DFT results

formula	case	functional	remark	result
H interstitial defect in a low-density amorphous InGaZnO₄ network (4.75 g cm⁻³)	E_F at the CBM, referenced to ½H₂	DD-PBE0	a learned potential made the glass; not checked against measurements; some of its traps are shallow in r2SCAN, and may ionise in a larger cell	standard deviation over sites of the formation energy (charge -1) 0.37 eV
α-cristobalite SiO₂(101) surface with 4.9 single silanols/nm²	etch step (*O)2(*S)SiF + CH3F(g) → (*O)2SiF2 + *S(CH3) (CH3F breaking the Si-S back bond; S in place of one of the site's O neighbours), simulation box with 1.63 nm² in-plane area	HSE06-D3(BJ)//r2SCAN+rVV10	-	theoretical gap of the thin slab with its surface states (before the step) 6.44 eV; highest occupied level of the slab (before the step, relative to vacuum) -7.88 eV; lowest unoccupied level of the slab (before the step, relative to vacuum) -1.44 eV